When the (11$\bar{2}$0) face of CdAl$_{4}$Sb$_{4}$S (space group R3m, No. 160) (8.7 Å film) is calculated with PBEsol, the E$_{surf}$ is 0.6 J/m^2.